First-principles data

When 4H-Ge is calculated with r2SCAN+rVV10, the compression modulus is 71 GPa. Experiment gives Ge (diamond, Fd-3m) a bulk modulus of 75.2 GPa (300 K).
We ran DFT-LDA on trigonal CdAl2SnO6 (P-3m1, no. 164) and found that its compression modulus is 126 GPa.
We ran r2SCAN meta-GGA on hexagonal AlB2 (P6/mmm, no. 191) (cell parameters taken from MgB2) and found that its compression modulus is 117 GPa. Measurements on unstrained AlB2 (P6/mmm) find a bulk modulus of 170 GPa.
We ran DFT (PBE) on Ga2AlP2Sb (P3m1) and found that its compression modulus is 64 GPa.
We ran WC on rock salt GaN (Fm-3m, no. 225) and found that its compression modulus is 229 GPa. In experiments on it, the bulk modulus is 208 GPa (NaCl type, bulk material, high-pressure phase, high-pressure X-ray diffraction).
When monoclinic HfPdTe4 (P2/m, no. 10) is calculated with rVV10, the compression modulus is 37 GPa.
We ran vdW-DF2 on double perovskite Cs2NaInCl6 and found that its compression modulus is 23 GPa.
We ran MACE-MPA-0 (machine-learned potential) on RhCo (Fd-3m) and found that its compression modulus is 223 GPa.
When AuAlTe2 (R-3m) is calculated with PET-OMAD-S (machine-learned potential), the compression modulus is 80 GPa.
We ran DFT (PBE) on Mo3Pt (Pm-3m) and found that its compression modulus is 264 GPa.
When cubic BaZrO3 (Pm-3m, no. 221) (initialized in Pm-3m symmetry) is calculated with DFT (PBE), the compression modulus is 149 GPa.
We ran DFT (PBE) on In2GaN3 (Cm) and found that its compression modulus is 134 GPa.